Simulation summary

[r²SCAN+rVV10] SiO2(0001) α-quartz surface bearing 9.7 F atoms per square nanometre, after each of 0.7 O atoms per square nanometre was swapped for 2 F atoms, 1.44 nm² surface cell: average Bader charge on added F atoms coordinated to 1 Si = -0.86 e, mean F-Si bond length for added F bonded to 1 Si = 1.568 Å
[r²SCAN+rVV10] initially bare rutile GeO2(110), after replacing 5.6 O per nm² by S, 1.07 nm² surface cell (remark: a rebuilt layer, which a real surface needn't reach; sensitive to the slab's thickness): average Bader charge on added S atoms coordinated to 2 Ge = -0.72 e, mean S-Ge bond length for added S bonded to 2 Ge = 2.239 Å
[r²SCAN+rVV10] H-terminated Ge(100)-(2×1) (one H on each dimer atom) after adsorption of 12.5 O per nm², 1.28 nm² surface cell (remark: a rebuilt layer, which a real surface needn't reach): mean Bader atomic charge of added O coordinated to 1 Ge and 1 H = -1.25 e, mean length of the O–Ge bonds of added O bonded to 1 Ge and 1 H = 1.767 Å, mean d(O–H) for added O coordinated to 1 Ge and 1 H = 0.981 Å
[r²SCAN+rVV10] initially bare Rh(100), after adsorbing 13.9 S per nm², 1.15 nm² cell (remark: a rebuilt layer, which a real surface needn't reach; its electronic state is in doubt; r2SCAN+rVV10's magnetism here may be an artefact): average Bader charge on added S atoms coordinated to 4 Rh = -0.31 e, mean S-Rh bond length for added S bonded to 4 Rh = 2.291 Å
[r²SCAN+rVV10] bare HfO2(001) (monoclinic, rearranged, 11.4 HBr adsorbed per nm²), 1.05 nm² surface cell (remark: a rebuilt layer, which a real surface needn't reach): average Bader charge on added Br atoms coordinated to 1 Hf = -0.61 e, mean Br-Hf bond length for added Br bonded to 1 Hf = 2.589 Å
[r²SCAN+rVV10] AlN(0001) with 75% of the surface Al atoms terminated by NH2 and 25% by NH3, after adsorption of 2.0 HF/nm², 1.00 nm² surface cell (remark: the polar slab has an unscreened field): average Bader charge on added H atoms coordinated to 1 N = 0.40 e, mean H-N bond length for added H bonded to 1 N = 1.018 Å
[r²SCAN+rVV10] SrO-terminated tetragonal SrTiO3 (001), originally clean, after adsorbing 2.5 HBr per square nanometre, 1.21 nm² surface cell: average Bader charge on added H atoms coordinated to 1 O = 0.56 e, mean H-O bond length for added H bonded to 1 O = 0.982 Å
[r²SCAN+rVV10] β-Si3N4(0001) surface bearing 6.0 NH2 and 6.0 NH per nm², with 0.7 HF per nm² adsorbed, 1.50 nm² surface cell: average Bader charge on added H atoms coordinated to 1 N = 0.38 e, mean H-N bond length for added H bonded to 1 N = 1.015 Å